First-principles data

compound; space group; case; method; remark; result
Tl2PdHg2Cl8; C2/m; -; HSE06; doubtful: it includes the strain energy of another functional's geometry; formation energy per atom -0.85 eV/atom
In5N4P; R3m; under uniaxial strain of +2% in the [11-20] direction; r2SCAN; -; cell volume per atom 17.5 Å³/atom
WNb5Al2; P-4m2; -; PBEsol; -; formation energy per atom -0.16 eV/atom
MgCd3S2Se2; R3m; -; HSE06; -; computed E_gap 0.96 eV
Y2Fe2In; Cmmm; +0.8% biaxial strain in the (010) plane; HSE06; -; cell volume per atom 20.8 Å³/atom
ordered W0.25Mo0.75Se2; P-6m2; -; GFN1-xTB (tight binding); doubtful: it relaxed to a cell whose proportions differ from the given one's by over 8%; computed E_gap 0.98 eV
rubidium lead bromide (RbPbBr3); Pnma; in the CsPbBr3 lattice; r2SCAN; -; electron effective mass 0.66 mₑ
IrPdSi2; Pmc21; -; r2SCAN; -; formation energy per atom -0.67 eV/atom